We ran GGA-PBEsol on Hf1 Mn1 Ru1 Ti1 (F-43m, no. 216) and found that its a is 6.164 Å, its mass density is 10.84 g/cc, its mean nearest-neighbour distance is 2.669 Å and its mean nearest-neighbour (NN) distance of hafnium for a coordination number of 8 is 2.669 Å.